Ca2Cd3Se4Te in Cm, #8 by GGA-PBEsol (remark: doubtful: the cell and its end members may not have kept one structure) → energy of mixing ΔE_mix (reference states: Ca5Se4Te and Cd5Se4Te, both in space group I4/m) 14.44 meV atom⁻¹